First-principles data

r2SCAN meta-GGA predicts that La2ScAg3 [P4/mmm] has a plasma energy ħω_p of 4.39 eV, a √⟨v_F²⟩ of 4.47 ×10⁵ m/s, a ρ·λ of 12.1 ×10⁻¹⁶ Ω m², a lowest Drude plasma frequency of 3.49 eV, an ωp,max of 4.78 eV and a ρλ product along the best axis of 10.4 ×10⁻¹⁶ Ω m².
r2SCAN meta-GGA gives Rh2Fe [#164] a plasma energy ħω_p of 5.61 eV, a √⟨v_F²⟩ of 3.81 ×10⁵ m/s, a ρ·λ of 6.82 ×10⁻¹⁶ Ω m², a lowest Drude plasma frequency of 2.81 eV, an ωp,max of 6.58 eV and a ρλ product along the best axis of 5.23 ×10⁻¹⁶ Ω m².
r2SCAN meta-GGA gives Cu3ZnGe [R-3m] a plasma energy ħω_p of 4.48 eV, a √⟨v_F²⟩ of 6.47 ×10⁵ m/s, a ρ·λ of 17.4 ×10⁻¹⁶ Ω m², a lowest Drude plasma frequency of 4.23 eV, an ωp,max of 4.60 eV and a ρλ product along the best axis of 16.4 ×10⁻¹⁶ Ω m².
r2SCAN meta-GGA predicts that Ag3CuSc4 [#123] has a plasma energy ħω_p of 4.80 eV, a √⟨v_F²⟩ of 5.02 ×10⁵ m/s, a ρ·λ of 11.2 ×10⁻¹⁶ Ω m², a lowest Drude plasma frequency of 4.71 eV, an ωp,max of 4.85 eV and a ρλ product along the best axis of 10.6 ×10⁻¹⁶ Ω m².
r2SCAN meta-GGA gives Ni9TaGe2 [#123] a plasma energy ħω_p of 2.21 eV, a √⟨v_F²⟩ of 2.54 ×10⁵ m/s, a ρ·λ of 27.3 ×10⁻¹⁶ Ω m², a lowest Drude plasma frequency of 1.22 eV, an ωp,max of 2.56 eV and a ρλ product along the best axis of 20.9 ×10⁻¹⁶ Ω m².
r²SCAN+rVV10 gives Bi4ZrSc3 [#65] a plasma energy ħω_p of 3.37 eV, a √⟨v_F²⟩ of 5.67 ×10⁵ m/s, a ρ·λ of 24.9 ×10⁻¹⁶ Ω m², a lowest Drude plasma frequency of 3.27 eV, an ωp,max of 3.44 eV and a ρλ product along the best axis of 23.8 ×10⁻¹⁶ Ω m².
r2SCAN meta-GGA predicts that BaGa2Sn3 [P6/mmm] has a plasma energy ħω_p of 5.96 eV, a √⟨v_F²⟩ of 9.79 ×10⁵ m/s, a ρ·λ of 15.2 ×10⁻¹⁶ Ω m², a lowest Drude plasma frequency of 4.60 eV, an ωp,max of 8.00 eV and a ρλ product along the best axis of 9.71 ×10⁻¹⁶ Ω m².
r2SCAN meta-GGA gives Ga3Rh2 [#164] a plasma energy ħω_p of 5.97 eV, a √⟨v_F²⟩ of 6.06 ×10⁵ m/s, a ρ·λ of 9.06 ×10⁻¹⁶ Ω m², a lowest Drude plasma frequency of 5.41 eV, an ωp,max of 6.23 eV and a ρλ product along the best axis of 8.10 ×10⁻¹⁶ Ω m².
r2SCAN meta-GGA predicts that YMgCo4 [F-43m] has a plasma energy ħω_p of 4.10 eV, a √⟨v_F²⟩ of 2.90 ×10⁵ m/s, a ρ·λ of 10.3 ×10⁻¹⁶ Ω m² and a degree of spin polarization of the current of 31 %.
r2SCAN meta-GGA gives AlPd2Ca8 [#12] a plasma energy ħω_p of 2.49 eV, a √⟨v_F²⟩ of 3.63 ×10⁵ m/s, a ρ·λ of 30.7 ×10⁻¹⁶ Ω m², a lowest Drude plasma frequency of 2.35 eV, an ωp,max of 2.70 eV and a ρλ product along the best axis of 26.9 ×10⁻¹⁶ Ω m².
r2SCAN meta-GGA gives PtMgSr [#129] a plasma energy ħω_p of 3.89 eV, a √⟨v_F²⟩ of 6.79 ×10⁵ m/s, a ρ·λ of 23.1 ×10⁻¹⁶ Ω m², a lowest Drude plasma frequency of 2.84 eV, an ωp,max of 4.32 eV and a ρλ product along the best axis of 19.3 ×10⁻¹⁶ Ω m².
r2SCAN meta-GGA predicts that AlAg2Zr2 [#65] has a plasma energy ħω_p of 3.95 eV, a √⟨v_F²⟩ of 4.72 ×10⁵ m/s, a ρ·λ of 16.0 ×10⁻¹⁶ Ω m², a lowest Drude plasma frequency of 2.34 eV, an ωp,max of 4.74 eV and a ρλ product along the best axis of 10.9 ×10⁻¹⁶ Ω m².